{"formula": "EtCOOH adsorbed on amorphous SiO2 with 4.1 Si-CH3 per nm²", "case": "coverage 0.69 per nm², intact", "xc": "RPBE-D3//r²SCAN+rVV10", "remark": "not checked against measurements; one small patch, and a learned potential made the glass; at best metastable, as a reacted form is lower in r2SCAN+rVV10", "energy of adsorption, negative when adsorption is favorable [eV]": -0.50}